- tetragonal K2IrCl2Br4 (I4/mmm): r2SCAN meta-GGA E_f -1.3 eV atom⁻¹
- trigonal Nb3CoNi2Si3 (P3m1): RPA@r2SCAN E_f 0.0 eV atom⁻¹
- monoclinic Hf3VN (C2/m): DFT (PBEsol) E_f -0.7 eV atom⁻¹
- tetragonal FeNiPt6 (I4/mmm): DFT (PBEsol) E_f -0.1 eV atom⁻¹